DFT results

| formula | space group | system | functional | remark | result | observed |
|---|---|---|---|---|---|---|
| Zr2AsTe2 | R-3m | - | r2SCAN+rVV10 | - | formation energy from the elements -1.2 eV per atom | - |
| Ca4Rh3H12 | Im-3m | - | GGA-PBEsol | - | phonon-limited resistivity along the most conductive direction at 300 K 3.86 uOhm cm; ratio of the largest to the smallest principal resistivity 1.00; phonon-limited electrical resistivity at 77 K from the Ziman formula 0.30 uOhm cm; phonon-limited (1/ρ)(dρ/dT) at T = 300 K 0.631 % per K; Drude relaxation time at 300 K 54.7 fs; PBEsol plasma energy 4.81 eV | - |
| TlBiO2 | Pmm2 | - | r²SCAN | - | mass density 8.84 g cm⁻³; formation energy with respect to competing phases 98 meV per atom; crystal binding energy relative to isolated atoms 3.49 eV per atom | - |
| Ba3CdIn2 | P-3m1 | - | GGA-PBE | - | formation energy from the elements -0.4 eV per atom | - |
| KCuHfS3 | Cmcm | - | r²SCAN | - | net spin moment 0.0 μ_B/atom | - |
| Mg2PdPt4Zn3 | P4mm | - | r²SCAN | - | mass density 12.91 g cm⁻³; formation energy with respect to competing phases -2 meV per atom; crystal binding energy relative to isolated atoms 4.21 eV per atom; electronic DOS g(EF) 0.21 per eV per atom | - |
| RbSnF3 | Pmmn | - | an independent-particle absorption spectrum (r2SCAN+rVV10, shifted to HSE06's gap) | on HSE06's gap | constringence 21.9; α(240 nm) 53.15 per μm | - |
| Re2RuB | Cmc21 | - | r²SCAN | - | atomic volume 12 Å³ per atom | - |
| SrNi2Si | Pmmn | - | r²SCAN | - | mass density 5.28 g cm⁻³; formation energy with respect to competing phases -51 meV per atom; crystal binding energy relative to isolated atoms 4.45 eV per atom; electronic DOS g(EF) 0.33 per eV per atom | - |
| Ba2PtCuP2 | P-6m2 | - | r2SCAN+rVV10 | - | calculated band gap 0.0 eV | - |
| ScSbO3 | Pnma | temperature: 300 | Boltzmann equation in PET-MAD, on a structure that the potential relaxed and DFT didn't | - | mean phonon thermal conductivity κph at 300 K from the Peierls-Boltzmann equation with a learned interatomic potential 5.53 W/m·K; κL along the highest-κL direction (BTE, MLIP, 300 K) 6.98 W/m·K; MLIP-BTE phonon thermal conductivity at 300 K, minimised over all directions 4.27 W/m·K; max-to-min anisotropy ratio of the phonon thermal conductivity at 300 K from BTE calculations with a machine-learned force field 1.63; κL,avg (300 K, isotopically pure, BTE, MLIP) 5.54 W/m·K; MLIP-BTE average phonon linewidth normalized by frequency at 300 K 2.6 % | - |
| ordered K2Mg0.5Zn0.5O2 | I222 | - | HSE | - | calculated minimum direct energy gap 4.06 eV; mass density 3.04 g cm⁻³ | - |
| Li5VB4 | R-3m | - | r²SCAN | - | mass density 1.65 g cm⁻³; formation energy with respect to competing phases -1 meV per atom; crystal binding energy relative to isolated atoms 4.07 eV per atom; electronic DOS g(EF) 0.26 per eV per atom | - |
| CdS | P3m1 | - | r²SCAN | - | electron effective mass m* 0.17 m₀ | CdS (phase not stated): electron mass 0.21 m_e (averaged effective mass) |
| SrAcAlO4 | C2/m | - | a symmetry test for piezoelectricity | - | maximum piezoelectric energy-harvesting FOM (e31,f)²/(ε_0ε_r) 0.0 GPa; hydrostatic piezoelectric strain constant 0.0 pC/N; largest shear component of the piezoelectric tensor dij 0.0 pC/N; maximum thickness-shear electromechanical coupling coefficient k² 0.0 % | - |
| AcPt2 | Fd-3m | - | r²SCAN | - | net spin moment 0.0 μ_B/atom | - |